Calculated properties

| formula | space group | case | observed | theory | CBM depth below vacuum [eV] |
|---|---|---|---|---|---|
| titanium monosulfide | P-6m2 | (11-20) surface plane, 6.5 Å slab | - | PBE | 3.79 |
| ordered Mg0.5Zn0.5O | R-3m | (10-10) surface plane, 4.3 Å slab | - | PBEsol | 3.22 |
| lithium thiogallate | P3m1 | (11-20) surface plane, 15.2 Å slab | - | LDA | 4.56 |
| rocksalt barium telluride | - | (110) surface plane, 12.5 Å slab | BaTe (cubic, Fm-3m): electron affinity = 1.43 eV (298 K) | PBE | 2.61 |
| 2H-SnS2 | P-3m1 | sheet, 3 layers | SnS2 (P-3m1): electron affinity = 4.16 eV (single crystal, 300 K, slight surface contamination, possible band bending, XPS and IPES) | HSE06 | 4.94 |
| LiMgAs | P4/nmm | (100) surface plane, 7.9 Å slab | - | PBEsol | 3.36 |
| BiSb3Se6 | Cm | freestanding sheet, thickness 1 layer | - | rev-vdW-DF2 | 5.14 |
| alpha-cristobalite silica | P4_12_12 | (001) surface plane, 5.3 Å slab | SiO2 (amorphous): electron affinity = 0.9 eV (300 K, approximate) | r²SCAN | 3.96 |